DFT results

Q: What does DFT-PBE give for Cd4Ca4AsP3Cl4 [P-6m2, hexagonal]?
A: The volume is 28.1 Å³ per atom.

Task: estimate the PET-OMAD-S (machine-learned potential) result for ordered GaAlSe2.5S0.5 [Cm, monoclinic].
Answer: bulk modulus 52 GPa

Task: estimate the hybrid DFT (HSE06) result for the (10-10) surface of Sn3SeTe2 [P-3m1] (7.6 Å film).
Answer: electron affinity 4.30 eV

Task: estimate the RPBE result for Lu3TaO7 [Cmcm, orthorhombic] (remark: doubtful: it includes the strain energy of another functional's geometry).
Answer: formation energy -3.21 eV per atom